Calculated properties

According to DFT (PBE), HgSi2S5 (I-4) has a formation energy from the elements of -0.54 eV per atom. According to r2SCAN meta-GGA, Bi3Zr5 (P63/mcm) has a formation energy from the elements of -0.40 eV per atom. At the r2SCAN meta-GGA level, Li4Mn2AgAs3 (Imm2) shows a formation energy from the elements of -0.61 eV per atom. According to DFT (PBE), Ru2TaZr (Fm-3m) (spin-paired calculation) has a formation energy from the elements of -0.47 eV per atom. At the r2SCAN meta-GGA level, iridium disulfide (Pnma) shows a formation energy from the elements of -0.52 eV per atom. Experiment gives IrS2 (Pnma) a formation enthalpy of -133.1 kJ/mol (298.15 K). According to r2SCAN+rVV10, Cu13Se16Ti5 (I-42m) has a formation energy from the elements of -0.64 eV per atom. According to r2SCAN meta-GGA, Cs2Ag2MnTe4 (C222) has a formation energy from the elements of -0.65 eV per atom. At the DFT (PBE) level, YNi12Si6 (R-3m) shows a formation energy from the elements of -0.50 eV per atom.